According to r2SCAN, LaNiZn (11-20) [P-62m] (without spin polarization) has a surface energy of 1.1 J/m².
According to r2SCANh, Mg8Cd16Zn7PdO32 [C2/m] has a computed band gap of 0.9 eV.
At the r2SCAN level, Cs3Nb8O12 [I4/mmm] shows a density of 6.08 g/cm³, a cohesive energy of 6.11 eV/atom and a states at Fermi level of 0.252 per eV per atom.
According to r2SCAN, Mg6IrV11O36 [Cm] (no spin) has a density of 4.05 g/cm³ and a cohesive energy of 5.68 eV/atom.
According to r2SCAN+rVV10, Cs2Sc4O7 [P2_1/c] has a formation energy of -3.3 eV per atom.
At the r2SCAN level, a neutral missing Fe atom in Fe2VAl [I4/mmm] (iron chemical potential at its upper limit) shows a formation energy of 1.9 eV.
According to r2SCAN, Sc2ZrSiO4(AsO4)2 [Imma] has a density of 4.48 g/cm³ and a cohesive energy of 5.99 eV/atom.
According to r2SCAN, Mg2Sc7InTiTe14Se2 [R3m] has a computed band gap of 0.3 eV.
According to r2SCAN+rVV10, ordered Cd0.5Zn0.5Se0.5S0.5 [Pca2_1] has a net magnetic moment of 0.0 μB per atom.
At the HSE06 level, BaPdS [I4/mmm] shows a computed band gap of 0.8 eV.
At the r2SCAN level, CuAl2VN4 [I-42m] shows an electronic permittivity by r2SCAN of 8.99.
According to r2SCAN+U, NiWO4 (nickel tungstate) [I4_1md] (remark: the magnetic order is undecided) has a net magnetic moment of 0.3 μB per atom.